Simulation summary

We ran ωB97M-V//ωB97X-D3(BJ) on gaseous NbI⁺ (cation of: niobium monoiodide) and found that its ground-state spin multiplicity is 4.

We ran rev-vdW-DF2 on solid Cd2(S2CNEt2)4 (molecular crystal, space group P21/c, 2 formula units per primitive cell) and found that its density is 1.708 g/cm³, its lattice constant along the unique axis is 10.741 Å and its lowest optical phonon wavenumber at Γ is 22 cm-1.

When Ga-site Cu in ZB GaAs (in its lowest form at each charge) is calculated with DD-r²SCAN, the relaxation volume (charge -1, Fermi level at the valence band top) is -4.9 Å³, the relaxation volume (charge -1, Fermi level at the conduction band bottom) is -23.2 Å³, the slope of the formation energy with tensile biaxial strain in the (001) plane (charge -1, Fermi level at the valence band top, minimum over orientations) is -32 meV/%, the slope of the formation energy with tensile biaxial strain in the (001) plane (charge -1, Fermi level at the valence band top, maximum over orientations) is 56 meV/%, the slope of the formation energy with tensile strain under uniaxial stress along [110] (charge -1, Fermi level at the valence band top, minimum over orientations) is -16 meV/% and the slope of the formation energy with tensile strain under uniaxial stress along [110] (charge -1, Fermi level at the valence band top, maximum over orientations) is 27 meV/%.

We ran a collision-limit estimate on ωB97M(2)//PBE0-D3(BJ) on the gas-phase reaction [Zn(OtBu)2]2 → 2 Zn(OtBu)2 (remark: not checked against measurements) and found that its log10 of an upper bound on the high-pressure rate constant in s⁻¹ (200 °C) is 1.1, its log10 of an upper bound on the high-pressure rate constant in s⁻¹ (300 °C) is 4.6 and its log10 of an upper bound on the high-pressure rate constant in s⁻¹ (400 °C) is 7.0.